Computed values

Crystal & Symmetry & Functional & Remark & Enthalpy of mixing ΔH$_{mix}$ from the I422 end members PbB$_2$Se$_4$ and PbB$_2$S$_4$ [meV atom⁻¹] \\
\hline
B2 Pb1 S1 Se3 & No. 5 & SCAN & doubtful: it includes the strain energy of another functional's geometry & 2.957 \\